formation of TiCl* and CH3* from Ti(CH3)Cl* on (021)-oriented C49-TiSi2 with silicon termination (axis convention a < c < b); optB88-vdW//rev-vdW-DF2 (remark: the same calculation in rev-vdW-DF2 missed its lab check; the barrier may be too low, as DFT didn't follow the whole path); barrier height from the adsorbed reactant to the transition state: 0.07 eV
the reaction MoO(NH2)* → Mo(NH2)* + O* on Mo/N-terminated β-Mo2N(001); r²SCAN+rVV10//rev-vdW-DF2 (remark: the same calculation in rev-vdW-DF2 missed its lab check); barrier height from the adsorbed reactant to the transition state: 1.83 eV
decomposition of adsorbed Mo(N(CH3)2)2 to adsorbed Mo(N(CH3)2) and adsorbed N(CH3)2 on the (321) surface of molybdenum; RPBE//rev-vdW-DF2; barrier height from the adsorbed reactant to the transition state: 0.37 eV
dissociation of adsorbed CH2NH2 into CHNH2* and H* on Al-terminated θ-CuAl2(001); RPBE//rev-vdW-DF2; barrier height from the adsorbed reactant to the transition state: 1.60 eV